Calculations on Bi2Mg4O9 in P-3c1 with DFT (r2SCAN) yield a bulk modulus B of 141 GPa.